We ran r2SCAN on tantalum trialuminide (TaAl3) (I4/mmm) (D022 structure, in biaxial tension in (110), equal strains in the plane, free along its normal) and found that its initial slope of the equibiaxial stress–strain curve is 365 GPa.